Crystal & Case & Functional & Result \\
\hline
gaseous AlCl3(CO)⁻ & doublet, anion of: carbonyltrichloroaluminium & ωB97X-D3(BJ) & Hirshfeld charge on the Al atom 0.35 e; Hirshfeld charge on each Cl atom -0.32 e; Hirshfeld charge on the carbonyl ligand -0.38 e; Hirshfeld spin population on the Al atom 0.14; Hirshfeld spin population on each Cl atom 0.01; Hirshfeld spin population on the carbonyl ligand 0.82 \\
gaseous AlMe2(OSiMe3)⁺ & doublet, cation of: dimethyl(trimethylsiloxo)aluminium & ωB97X-D3(BJ) & Hirshfeld charge on the Al atom 0.78 e; least positive Hirshfeld charge on one methyl ligand 0.03 e; most positive Hirshfeld charge on one methyl ligand 0.29 e; Hirshfeld charge on the trimethylsiloxo ligand -0.10 e; Hirshfeld spin population on the Al atom 0.11; lowest Hirshfeld spin population on one methyl ligand 0.15 \\
gaseous AlCl(OH)2⁺ & doublet, cation of: chlorodihydroxoaluminium & ωB97X-D3(BJ) & Hirshfeld charge on the Al atom 0.89 e; Hirshfeld charge on the Cl atom 0.16 e; least positive Hirshfeld charge on one hydroxo ligand -0.13 e; most positive Hirshfeld charge on one hydroxo ligand 0.08 e; Hirshfeld spin population on the Al atom 0.01; Hirshfeld spin population on the Cl atom 0.51 \\
gaseous Al(SH)2 & name: bis(sulfanyl)aluminium & ωB97X-D3(BJ) & Hirshfeld charge on the Al atom 0.30 e; Hirshfeld charge on each sulfanyl ligand -0.15 e; Hirshfeld spin population on the Al atom 0.76; Hirshfeld spin population on each sulfanyl ligand 0.12 \\
gaseous Al(C5Me5)Me⁺ & singlet, cation of: methyl(pentamethylcyclopentadienyl)aluminium & ωB97X-D3(BJ) & Hirshfeld charge on the Al atom 0.61 e; Hirshfeld charge on the pentamethylcyclopentadienyl ligand 0.44 e; Hirshfeld charge on the methyl ligand -0.04 e \\
gaseous Al(NMe2)⁺ & doublet, cation of: (dimethylamido)aluminium & ωB97X-D3(BJ) & Hirshfeld charge on the Al atom 0.56 e; Hirshfeld charge on the dimethylamido ligand 0.44 e; Hirshfeld spin population on the Al atom 0.04; Hirshfeld spin population on the dimethylamido ligand 0.96 \\
gaseous AlH2(iPr) & name: dihydrido(isopropyl)aluminium & ωB97X-D3(BJ) & Hirshfeld charge on the Al atom 0.51 e; Hirshfeld charge on each lone H on the central Al -0.17 e; Hirshfeld charge on the isopropyl ligand -0.16 e \\
gaseous Al(nPr)Cl2⁺ & doublet, cation of: dichloro(propyl)aluminium & ωB97X-D3(BJ) & Hirshfeld charge on the Al atom 0.58 e; Hirshfeld charge on the propyl ligand 0.60 e; Hirshfeld charge on each Cl atom -0.09 e; Hirshfeld spin population on the Al atom 0.13; Hirshfeld spin population on the propyl ligand 0.77; Hirshfeld spin population on each Cl atom 0.05 \\